DFT results

Calculations on VRuPtAu (space group Pmmm) (+1.5% biaxial strain in the (100) plane) with SOGGA yield an atomic volume of 14.5 Å3/atom.